Simulation summary

ωB97M-V//ωB97X-D3(BJ) predicts that gaseous Si(NH2)⁻ (anion of: amidosilicon) (remark: a ground state's spin is unsure; the ion is at best metastable) has a multiplicity of the electronic ground state of 3.